Simulation summary

Compound, Case, Theory, Bond length O-La [Å]
unfunctionalized (0001) face of hexagonal La2O3, surface O atom (bonded to 3 La; level with the surface's top heavy atom; one of 9 alike), r2SCAN+rVV10, 2.35